{"compound": "Ba₃Bi₀.₇₅Sb₀.₂₅N", "space_group": "P6₃/mmc", "system": "random solid solution", "method": "HSE06", "calculated energy band gap [eV]": 1.4}
{"compound": "BiDyPd", "space_group": "F4̄3m", "system": "Sn dopant on a Bi site", "method": "r2SCAN with HSE06 band edges", "remark": "Its formation energy is below zero at every Fermi level, so either the crystal takes up this defect in bulk, or a competing phase that would limit it isn't listed; 4f levels left out", "(1-/0) acceptor level above the valence band [eV]": 0.01, "(1-/0) acceptor level below the conduction band [eV]": 0.23}
{"compound": "LaB3O6", "space_group": "C2/c", "system": "(110) surface, ending in O over O and B", "method": "r2SCAN", "specific surface energy [J m-2]": 0.9}
{"compound": "Hg₃Sr(101̄0)", "space_group": "P6₃/mmc", "system": "top layer Sr, then Hg", "method": "r2SCAN", "specific surface energy [J m-2]": 0.5}
{"compound": "zinc blende indium phosphide", "space_group": "F4̄3m", "system": "Sb hopping between interstitial positions, 1+ charge state", "method": "HSE06", "E_mig for 3D diffusion [eV]": 1.09}
{"compound": "Cu₂Rb₂S₄Ti(001)", "space_group": "P4₂/mcm", "system": "top layer a half layer of Rb, then 2 S, from the bulk band edges", "method": "HSE06", "remark": "The ionisation energy lies outside the usual range, so it may be wrong", "CBM depth below vacuum [eV]": -0.4}
{"compound": "Sr₀.₉Ca₀.₁WO₄", "space_group": "I4₁/a", "system": "random solid solution", "method": "HSE06", "calculated fundamental gap including spin–orbit effects [eV]": 5.98, "calculated band-gap bowing [eV]": 0.11}
{"compound": "SrGa₂O₄ (strontium gallate)", "space_group": "P2₁/c", "method": "r2SCAN with HSE06 band edges", "remark": "only lower bounds", "n-type doping limit (E_CBM − EF) [eV]": -0.50}
{"compound": "HgCd2SeS2", "space_group": "Cmc21", "system": "Se vacancy, in the growth that favours it most", "method": "r2SCAN+rVV10 with HSE06 band edges", "remark": "further charges may be stable", "formation energy (EF = Eg/2) [eV]": 1.31}
{"compound": "hexagonal sodium bismuthide(101̄0)", "space_group": "P6₃/mmc", "system": "top layer a half layer of Na, then Na₂Bi", "method": "r2SCAN+rVV10", "mean of the two principal surface stresses (tension positive) [N/m]": 0.4}
{"compound": "LaFe9Si4", "space_group": "I4/mcm", "system": "dilute B solute on Si's site", "method": "r2SCAN", "solution enthalpy at the solid solubility limit [eV]": 1.67, "solute misfit volume [Å³ per solute atom]": -7.6, "magnetic moment of the solute atom [μB]": -0.2}
{"compound": "HfGe2O6", "space_group": "C2/c", "method": "r2SCAN", "calculated energy band gap [eV]": 4.8}
{"compound": "YSbS3", "space_group": "P21/m", "system": "S on Sb's site, in the growth that favours it most", "method": "r2SCAN+rVV10 with HSE06 band edges", "formation energy (EF = Eg/2) [eV]": 1.07}
{"compound": "Mg₆O₈Sn", "space_group": "Fm3̄m", "system": "O self-interstitial", "method": "r2SCAN with HSE06 band edges", "remark": "further charges may be stable; The perfect crystal gains by a distortion that a defect or a carrier set off in another calculation, so it is probably unstable at 0 K, and these numbers are for the undistorted form", "number of singly occupied orbitals in the +2 charge state": 2, "number of singly occupied orbitals in the 0 charge state": 0.00, "number of singly occupied orbitals in the -1 charge state": 1, "number of singly occupied orbitals in the -2 charge state": 0.00}
{"compound": "AgLa₃(100)", "space_group": "P4/mmm", "system": "top layer a half layer of La, then LaAg", "method": "r2SCAN", "mean of the two principal surface stresses (tension positive) [N/m]": 0.7}
{"compound": "Bi2SeSI2", "space_group": "Pm", "method": "r2SCAN+rVV10", "vacuum level difference between the two sides of the monolayer [eV]": 0.14, "monolayer thickness t (top to bottom atomic plane) [Å]": 4.03, "interlayer d-spacing of the bulk [Å]": 6.78, "shortest interlayer contact [Å]": 3.85}